Computed values

Au3Sn2Ti4 [C2/m] by r2SCAN => unsigned on-site spin magnetic moment (Ti, w/ SOC) 1.02 μB
O9Pa2PuRb3 [P-3m1] by r2SCAN => unsigned on-site spin magnetic moment (Pu, w/ SOC) 2.67 μB, net spin moment μ_S from a spin-orbit calculation 2.85 μB per formula unit
CsGdSeTe2Zn [Cmcm] by r2SCAN+rVV10 => unsigned on-site spin magnetic moment (Gd, w/ SOC) 6.97 μB
AuO6Sb2 [P2_1/c] by r2SCAN => unsigned on-site spin magnetic moment (Au, w/ SOC) 0.38 μB
Cs2IrO4Pd [Amm2] by r2SCAN => unsigned on-site spin magnetic moment (Ir, w/ SOC) 1.11 μB, unsigned on-site spin magnetic moment (O, w/ SOC) 0.26 μB
Cl8CuK2U [P2/m] by r2SCAN+U => unsigned on-site spin magnetic moment (Cu, w/ SOC) 0.15 μB, unsigned on-site spin magnetic moment (U, w/ SOC) 1.16 μB, net spin moment μ_S from a spin-orbit calculation 0.90 μB per formula unit
TlCaMnCl6 [P-3] by r2SCAN+U+rVV10 => unsigned on-site spin magnetic moment (Mn, w/ SOC) 4.37 μB
I6MnNp [P-31m] by r2SCAN+U+rVV10 => unsigned on-site spin magnetic moment (Mn, w/ SOC) 4.60 μB, unsigned on-site spin magnetic moment (Np, w/ SOC) 3.02 μB
V2CrCoIr2Al2 [P-4m2] by r2SCAN => unsigned on-site spin magnetic moment (V, w/ SOC) 0.78 μB, unsigned on-site spin magnetic moment (Cr, w/ SOC) 1.84 μB, unsigned on-site spin magnetic moment (Co, w/ SOC) 1.51 μB, net spin moment μ_S from a spin-orbit calculation 1.01 μB per formula unit
Ac2MoO8Sb [P-1] by r2SCAN+U => unsigned on-site spin magnetic moment (Mo, w/ SOC) 0.51 μB
Ba2CrO6W [I4/mmm] by r2SCAN+U => unsigned on-site spin magnetic moment (Cr, w/ SOC) 3.03 μB
NaRaCuF6 [P312] by r2SCAN => unsigned on-site spin magnetic moment (Cu, w/ SOC) 1.22 μB